A C atom (bonded to 3 H and C; one of 3 alike) of intact adsorbed GaEt3 on bare anatase TiO2(101) (coverage 0.86 per nm²) was studied in r²SCAN+rVV10, where its d_min(C–H) equals 1.09 angstrom, its maximum C–H bond length equals 1.10 angstrom, its bond distance R(C–C) equals 1.53 angstrom and its height above the topmost non-hydrogen atom of the adsorbate-free surface equals 2.0 angstrom. Within r²SCAN+rVV10, a C atom (bonded to 3 H and N; C-N 1.45 Å; one of 9 alike) of intact adsorbed Ta(NMe2)5 on fluorinated m-HfO2(-111) at a coverage of 18.3 F atoms nm⁻² (surface coverage 0.76 nm⁻²) (remark: the surface is metastable, as it has a lower form; a bond of the surface opens) is found to have a d_min(C–H) of 1.09 angstrom, a maximum C–H bond length of 1.10 angstrom and a height above the topmost non-hydrogen atom of the adsorbate-free surface of 5.1 angstrom. Within r²SCAN+rVV10, a C atom (in C4H13N2OV; bonded to 3 H and N; one of 4 alike) of the adsorbed product of the step O-V(NMe2)3* + H2O → O-V(NMe2)2(OH)* + HNMe2 (earlier: V(NMe2)4 binds at O-H and loses NMe2 as HNMe2) on (101) face of alpha-cristobalite SiO2 carrying 4.9 hydroxyls per square nanometre as single silanols (surface coverage 0.61 nm⁻²) (remark: the product may have lower forms) is found to have a d_min(C–H) of 1.09 angstrom, a maximum C–H bond length of 1.10 angstrom, a C-N bond distance of 1.45 angstrom and a height above the topmost non-hydrogen atom of the adsorbate-free surface of 1.8 angstrom.